HSEsol gives a La2PdNiCu(0 1 0) slab (space group #11) (14.5 Å film) a calculated electronic band gap of 0.00 eV.
PBEsol+DMFT predicts that a manganese dopant on a tin site in fluorite-type PtSn2 (1 in 16) has a maximum dynamically screened moment of a d shell in the paramagnetic state of 3.967 μB and a largest instantaneous d-shell magnetic moment of 4.044 μB.
PBEsol predicts that the (11-20) surface of PtNiAgAl3 (space group P3m1) (5.8 Å film) has a work function φ of 4.36 eV.
LDA gives a HfTaMn2(1 1 0) slab (space group #123) (4.3 Å film) a work function φ of 3.98 eV.
PBEsol gives a neutral vacant calcium site in Rb2CaMgSb2 (space group #115) (24-atom cell, from the pure elements) (remark: doubtful) an E_f of 3.65 eV.
r2SCAN gives Be4Zn3CdS2Te6 (space group #42) a me* of 0.29 mₑ.
HSE06 gives BaPt2Cu3 (space group P6/mmm) a K0 of 99 GPa.
HSE06 predicts that a neutral vacant zinc site in Hf2ZnC (space group #166) (28-atom cell) has a density of states within about 0.4 eV of the Fermi energy of 0.323 states/eV per atom.
PBEsol gives a sulfur dopant on an oxygen site (6-fold site) in Sr6NbO8 (space group #139) (1 in 16) a density of states within about 0.4 eV of the Fermi energy of 0.393 states/eV per atom.
HSE06 predicts that InGa2AlO6 (space group #15) has a minimum nearest-neighbour distance of 1.817 Å.
TASK gives FeIr4Al3 (space group #123) a density of states within about 0.4 eV of the Fermi energy of 0.484 states/eV per atom, a spin polarization ratio near the Fermi energy of -42.86 % and a largest single-site spin moment (m_max) of 3.608 μB.
r2SCAN gives a Ti3InN(1 0 0) slab (space group #12) (13.3 Å film) a work function φ of 3.90 eV.
HSEsol gives a Mn4FeNi5(1 0 0) slab (space group #12) (11.5 Å film) a magnetization M of 2.40 μB/atom.
SG4 gives a (11-20) film of MgLa2HfO6 (about 11 Å thick, with Se for the outermost O) a VBM depth below vacuum of 6.68 eV.
PET-MAD-S 1.6 (machine-learned potential) predicts that a neutral gallium antisite on the zinc site (site 1 of 2) in Zn3GaO4 (space group #121) (32-atom cell, from the pure elements) has an E_f of 0.83 eV.
r2SCAN gives a TiCo4Ge6(0 0 1) slab (space group #121) (12.7 Å film) a density of states within about 0.2 eV of the Fermi energy of 0.571 states/eV per atom.
PBEsol gives Ga substituting for Sn (site 3 of 3) in ScFe6Sn6 (space group P6/mmm) (1 in 18) a substitutional energy of 0.05 eV.
r²SCAN-L gives SrCa3Zr4N8 (space group #12) (remark: doubtful: it includes the strain energy of another functional's geometry) a formation energy per atom of -1.49 eV atom⁻¹.
HSE06 gives a CuZn2P2O8(0 0 1) slab (space group #2) (12.3 Å film) a calculated electronic band gap of 3.82 eV.
r²SCAN+SOC gives ZrTi2TaN4 (space group #10) a density of states within about 0.4 eV of the Fermi energy of 0.408 states/eV per atom.
PBEsol predicts that a bismuth dopant on a ruthenium site in modified-fluorite ruthenium(IV) oxide (25% Bi) has a density of states within about 0.4 eV of the Fermi energy of 0.590 states/eV per atom.
HSE06 gives an AgCdInSe3(0 1 0) slab (space group #8) (10.7 Å film) a VBM depth below vacuum of 6.09 eV.
r2SCAN predicts that Ir4MgZnAl2 (space group #139) has a transverse wave speed cT in a polycrystalline solid of 2.966 km/s and a Debye temperature from elastic constants of 410.4 K.
r²SCAN+D4 gives a neutral vacant oxygen site (site 1 of 9) in GaAlO3 (space group #8) (30-atom cell, from the pure elements) an E_f of 5.30 eV.